First-principles data

Co(0001), with a full layer of H in fcc hollows, HfCl4 adsorbed, 0.84 nm² cell; RPBE//r2SCAN+rVV10 (remark: not checked against measurements); energy change on adsorption of the intact molecule (negative if bound) 0.27 eV
amorphous InGaZnO4 of low density (4.75 g/cm³), In atom (neighbours O at 2.05, 2.12, 2.13 and 2.42 Å; nearest metal Zn at 2.83 Å; 2.08 Å from the defect) with the most spin in its sphere at an O vacancy (charge +1; the missing O was bonded to 1 In, 1 Ga and 1 Zn; nearest metals Zn at 1.9 Å, In at 2.1 Å, Ga at 2.1 Å, Ga at 3.1 Å and Zn at 3.7 Å); LAK on r2SCAN geometries (remark: not checked against measurements; a learned potential made the glass; the isotropic part lacks core polarization; this form is never the stable one in HSE06); isotropic hyperfine parameter a for In-115 4744 MHz; principal value of A(¹¹⁵In) with the smallest magnitude 4642 MHz; middle eigenvalue of the In-115 hyperfine matrix (ordered by magnitude) 4649 MHz; principal value of A(¹¹⁵In) with the largest magnitude 4940 MHz